We ran r²SCAN+rVV10 on chalcopyrite MgSiAs2 in I-42d and found that its largest eigenvalue of κ_lat (r2SCAN, phonon BTE, T = 300 K) is 19.81 W/m-K and its Δκ_L/κ_L from natural to isotopically pure composition (r2SCAN+vdW, 300 K) is 1.13 %.